Simulation summary

HSE06+D3(BJ) run on interstitial O near the interface of amorphous SiO2 on monolayer MoS2, 0.1 Å into the monolayer MoS2 from interface 1, bonded to 1 S at charge 0, bonded to 1 S at charge -2 (remark: one site in one model; one charge is only metastable; includes a wider rearrangement of the stack; not converged with the cell's size; a charge may be bound only by the small cell; this method missed its lab check) finished: E_t − E_V (-1/-2, ML MoS2) = 2.39 eV, E_CBM(monolayer MoS2) − ε(-1/-2) = -0.27 eV, (-1/-2) charge transition level above the a-SiO2 VBM = 5.09 eV, E_CBM(a-SiO2) − ε(-1/-2) = 2.39 eV
r2SCAN+rVV10 run on near-interface S vacancy complexed with 2 F atoms at a-HfO2/monolayer MoS2, distance to interface 1 = 1.5 Å, in 1L-MoS2 (remark: one site in one model; a metastable level in HSE06; the defect moves or rebonds away from this site; includes a wider rearrangement of the stack; involves a charge at which the stack's own anions bond to each other; the same calculation in HSE06 missed its lab check) finished: E_t − E_V (+2/+1, ML MoS2) = 0.73 eV
HISS run on O vacancy near the interface between amorphous Al2O3 and monolayer MoS2, Al2O3 on top, a-Al2O3 side, 2.8 Å from interface 2, site with 3 Al nearest neighbors (remark: one site in one model; one charge is only metastable; a nearby site is lower; a lower state of another sort isn't counted; includes a wider rearrangement of the stack; a lower structure may be missing; the same calculation in HSE06 missed its lab check) finished: E_t − E_V (+2/+1, ML MoS2) = 2.55 eV